Computed values

Q: What does r²SCAN ΔSCF on HSE06 geometries give for an O atom (bonded to 3 Si at 1.77 to 1.89 Å; 2.3 Å from the defect's centre; 1.9 Å into the amorphous SiO2 from the Si0.75Ge0.25/SiO2 interface at the channel's upper face) at a Si dangling bond (backed by one Ge, one O and one Si) with added S (charge +1; at the Si0.75Ge0.25/SiO2 interface at the channel's upper face) in a stack of Si$_{0.75}$Ge$_{0.25}$(001) channel strained to Si with HfO$_2$/SiO$_2$ as gate dielectric (remark: atoms' shifts narrowly missed their lab check; one small model of the interface; the alloy is an ordered stand-in; the defect has rebonded away from its first site)?
A: The core-level O 1s binding-energy shift (relative to the mean line inside the amorphous SiO2 on the channel's upper face without the defect) is 1.56 eV.

Q: What does G0W0 from r²SCAN + r²SCAN+rVV10 relaxation energies give for the point defect $\mathrm{B_{i}}$ in BiSbTe$_3$ in P2/m (chemically ordered alloy) (remark: an unsure finite-size correction; a charge may not be stable; a lower state may be missing; spin-orbit coupling matters here, and is left out; not converged with the cell's size; not checked against measurements)?
A: The transition level above valence band (+3/+1) is 0.20 eV.

Task: estimate the B3LYP-D4/C-PCM result for the transition state in the aqueous cleavage of the Ti-O bond of Ti(OH)3-OTi(OH)3 (a cluster model of TiO2) by water (2 further explicit waters, in pure water, hydrolysis; at this point: Ti-O breaks).
Answer: Ti-O distance (bond to the leaving group) 2.940 Å and magnitude of the imaginary frequency 55 cm-1

Task: estimate the HSE06 result for a nearest-neighbor $\mathrm{C_{Si}}$–$\mathrm{B_{Si}}$ pair in 4H-SiC in P6$_3$mc (4H polytype, charge 0, spin 1/2, on the quasi-cubic site of Si and the quasi-cubic site of Si, about C1 symmetry, nucleus: C with 1 C at 1.67 Å and 3 Si at 1.92 to 1.94 Å, 2.53 Å from the atom with the most spin).
Answer: isotropic ¹³C hyperfine coupling a 48.7 MHz, axial ¹³C hyperfine coupling b (A∥ = a + 2b) 5.67 MHz, net spin on the atom (in its Voronoi cell) 0.055 electrons, net s spin on the atom (in its PAW sphere) 0.008 electrons and net p spin on the atom (in its PAW sphere) 0.030 electrons